ScBi2GaO6 (R3), -0.5% uniaxial strain along [0001] / B3LYP / calculated minimum direct energy gap: 4.792 eV
AgLiP₂Y (Pmmm, No. 47) / PET-MAD-S 1.6 (machine-learned potential) (remark: doubtful: it relaxed to a cell whose proportions differ from the given one's by over 8%) / heat of formation: -0.79 eV/atom